Computed values

Compound  Case  Method  Calculated energy gap [eV]
dry ice (CO₂)  at a pressure of 1 GPa  HSE06+D3  8.69